Computed values

According to HSE06@PBE, ordered Si0.5Sn0.5 (space group P6_3mc, #186) (under 2 GPa pressure) has a theoretical smallest direct gap of 1.039 eV.
According to LDA (VWN), InAl2P3 (space group P3m1) has a theoretical smallest direct gap of 1.738 eV.